DFT results

crystal, symmetry, case, theory, result
C10H10Cl4N2Pt, "C2/m, #12", -, r2SCAN+D3(BJ), formation energy per atom -0.26 eV per atom
Ga2AlPS3, "Cm, #8", -, MACE-MPA-0 (machine-learned potential), bulk modulus K 51 GPa
Li4SiGeS6, "Cm, #8", "(001) biaxial strain, ε_∥ = +3%, ε_⊥ = 0", RS-DDH, calculated E_gap 2.94 eV
In2GaAl2As5, I-4m2, -, HSE06, calculated smallest valence-to-conduction band gap at the same k-point 1.385 eV